Calculated properties

At the transition-state theory on r2SCAN+rVV10 level, one H2 molecule in non-crystalline Y2O3 (at one cell's bottleneck, in a ring of 4 Y and 4 O atoms, centred 1 Å from the nearest atom of the undisturbed glass, closest contact H to O 1.61 Å) (remark: not checked against measurements; a learned potential made the glass; bonds of the glass change; for the intact gas, which may also react with the glass; uncertain by an order of magnitude or more; a real film may be far more permeable) shows a log10 P at 25 °C for that cell (dilute-gas permeability P in mol/(m·s·Pa)) of -41.3, a log10 P at 200 °C for that cell (dilute-gas permeability P in mol/(m·s·Pa)) of -31.0 and a log10 P at 400 °C for that cell (dilute-gas permeability P in mol/(m·s·Pa)) of -25.8.
At the transition-state theory on r2SCAN+rVV10 level, one CO molecule in non-crystalline As2Se3 (at the bottleneck of one simulation cell, centered 2.24 Å from the nearest atom of the unperturbed glass, shortest guest–host contact C···As 2.77 Å) (remark: not checked against measurements; a learned potential made the glass; one of the path's saddles is unconfirmed, so the barrier may be too low; a lower path may be missing; uncertain by an order of magnitude or more; a real film may be far more permeable) shows a log10 P at 25 °C for that cell (dilute-gas permeability P in mol/(m·s·Pa)) of -30.5, a log10 P at 200 °C for that cell (dilute-gas permeability P in mol/(m·s·Pa)) of -24.7 and a log10 P at 400 °C for that cell (dilute-gas permeability P in mol/(m·s·Pa)) of -21.7.